DFT results

## adsorbate-free AlN(10-10), ordered monolayer of the thiol C4H10S (R-SH → RS* + H*, R = butyl, H* on a surface anion), grafting density 3.24 molecules/nm², 1 per simulation cell
rev-vdW-DF2 results
remark: this kind of calculation missed its lab check
monolayer height, measured from the uncoated surface's highest atom to the molecules' highest atom with H omitted: 5.3 Å

## adsorbate-free RuAl(110), ordered monolayer of the carboxylic acid C19H38O2 (R-COOH → RCOO* + ½ H2, R = octadecyl), grafting density 3.99 molecules/nm², 1 per simulation cell
rev-vdW-DF2 results
remark: this kind of calculation missed its lab check; r2SCAN+rVV10's magnetism here may be an artefact
monolayer height, measured from the uncoated surface's highest atom to the molecules' highest atom with H omitted: 18.8 Å